DFT results

Rh<sub>14</sub>CuAl [P4/mmm, #123], neutral vacancy on the Rh sublattice (V<sub>Rh</sub>) (site 5 of 5), 32-atom simulation cell, with respect to the elemental phases by r²SCAN+D3(BJ) (remark: doubtful: it includes the strain energy of another functional's geometry) -> energy of formation 2.08 eV
Ti<sub>5</sub>VC<sub>3</sub>N<sub>3</sub> [Pm, #6], neutral vacancy on the C sublattice (v<sub>C</sub>) (next to 5 Ti and 1 V), 24-atom simulation cell, with respect to the elemental phases by DFT-PBEsol -> energy of formation 0.80 eV
Zr<sub>2</sub>PtNiGe<sub>4</sub> [Pm, #6], neutral Pt-on-Ni antisite defect (Pt<sub>Ni</sub>), 32-atom simulation cell, with respect to the elemental phases by DFT-r2SCAN (remark: doubtful: it includes the strain energy of another functional's geometry) -> energy of formation -0.50 eV
Zr4AlGe7 [C2], neutral Ge vacancy (site 1 of 5), 48-atom cell, from the pure elements by PET-MAD-S 1.6 (machine-learned potential) -> energy of formation 2.09 eV
HfAuZn<sub>4</sub> [P6/mmm, #191], neutral vacancy on the Au sublattice (V<sub>Au</sub>), 36-atom simulation cell, with respect to the elemental phases by r²SCAN+SOC -> energy of formation 1.78 eV
SrY2F8 [P4/mmm], neutral F vacancy, 33-atom cell, from the pure elements by DFT-PBEsol -> energy of formation 6.53 eV
YCuAl [P-62m, #189], neutral vacancy on the Cu sublattice (V<sub>Cu</sub>) (next to 6 Al and 3 Y), 27-atom simulation cell, with respect to the elemental phases by r²SCAN+rVV10 -> energy of formation 1.55 eV
TaCo<sub>2</sub>B<sub>4</sub> [Immm, #71], neutral interstitial O (O<sub>i</sub>), 35-atom simulation cell, with respect to the elemental phases by DFT-HSE06 (remark: doubtful: it includes the strain energy of another functional's geometry) -> energy of formation 4.22 eV
SnGe3S2Se2 [Cm], neutral Li interstitial, 32-atom cell, from the pure elements by DFT-HSE06 (remark: doubtful: it includes the strain energy of another functional's geometry) -> energy of formation -0.02 eV
AuGaTe2 [I-42d], neutral O interstitial, 32-atom cell, from the pure elements by SevenNet-l3i5 (machine-learned potential) -> energy of formation -0.84 eV
Ta<sub>5</sub>NbW<sub>3</sub>Ru<sub>3</sub> [Pm, #6], neutral vacancy on the Ru sublattice (V<sub>Ru</sub>) (site 1 of 3), 24-atom simulation cell, with respect to the elemental phases by r²SCAN+D3(BJ) -> energy of formation 3.46 eV
V<sub>5</sub>Mo<sub>4</sub> [I4/mmm, #139], neutral interstitial N (N<sub>i</sub>), Mo-rich environment, 27 atoms per supercell by r²SCAN+SOC (remark: doubtful: it includes the strain energy of another functional's geometry) -> energy of formation -2.34 eV
HgZn4S3Se2 [Imm2], neutral Zn vacancy (site 4 of 4), 30-atom cell, from the pure elements by DFT-HSE06 (remark: doubtful: it includes the strain energy of another functional's geometry) -> energy of formation 4.85 eV
ZrBi [P213], neutral C interstitial, 32-atom cell, Zr-rich by SevenNet-l3i5 (machine-learned potential) -> energy of formation 0.77 eV
V<sub>5</sub>Cr [Cmmm, #65], neutral vanadium-on-Cr antisite defect, Cr-rich environment, 24 atoms per supercell by DFT-PBEsol -> energy of formation 0.19 eV
Ti2Ga5 [P4/mbm], neutral Ga-on-Ti antisite, 42-atom cell, Ga-rich by DFT-PBEsol -> energy of formation 0.01 eV
Ge5S2Se2Te [Cm], neutral Se vacancy (site 2 of 2), 30-atom cell, from the pure elements by DFT-HSE06 (remark: doubtful: it includes the strain energy of another functional's geometry) -> energy of formation 2.32 eV
Y<sub>6</sub>C<sub>2</sub>N [C2/m, #12], neutral C-on-N antisite defect (C<sub>N</sub>), 36-atom simulation cell, with respect to the elemental phases by r²SCAN+SOC (remark: doubtful: it includes the strain energy of another functional's geometry) -> energy of formation 2.39 eV
AuCoO<sub>2</sub> [R-3m, #166], neutral vacancy on the O sublattice (V<sub>O</sub>), 28-atom simulation cell, with respect to the elemental phases by DFT-HSE06 (remark: doubtful: it includes the strain energy of another functional's geometry) -> energy of formation 3.11 eV
MgGe<sub>2</sub>I<sub>6</sub> [P-1, #2], neutral Mg self-interstitial (Mg<sub>i</sub>), 36-atom simulation cell, with respect to the elemental phases by LAK (remark: doubtful: it includes the strain energy of another functional's geometry) -> energy of formation 0.39 eV
SrCu<sub>7</sub>O<sub>12</sub> [Im-3, #204], neutral vacancy on the O sublattice (V<sub>O</sub>), 40-atom simulation cell, with respect to the elemental phases by r²SCAN+D3(BJ) -> energy of formation 1.07 eV
HfGe3Si2N8 [R3m], neutral N vacancy (next to 2 Ge, 1 Hf and 1 Si), 28-atom cell, from the pure elements by optB88-vdW (remark: doubtful: it includes the strain energy of another functional's geometry) -> energy of formation 2.77 eV
Cd<sub>6</sub>SSe<sub>2</sub>Te<sub>3</sub> [Pmm2, #25], neutral Te self-interstitial (Te<sub>i</sub>), 24-atom simulation cell, with respect to the elemental phases by DFT-PBEsol -> energy of formation 1.54 eV
Pt<sub>7</sub>Ag<sub>5</sub> [P2/m, #10], neutral Ag-on-Pt antisite defect (Ag<sub>Pt</sub>) (next to 5 Ag and 7 Pt), Pt-rich environment, 24 atoms per supercell by r²SCAN-L (remark: doubtful: it includes the strain energy of another functional's geometry) -> energy of formation -0.12 eV